Calculated properties

Cr1 Re2 in P$\bar{3}$m1, #164; PBEsol; near-Fermi-level density of states (DOS, window half-width ≈ 0.2 eV): 1.110 states/eV per atom
(100)-oriented Ge2 Ni1 Pd1 surface in Pmn2$_1$, #31, 7.0 Å thick film; LDA; near-Fermi-level density of states (DOS, window half-width ≈ 0.2 eV): 0.470 states/eV per atom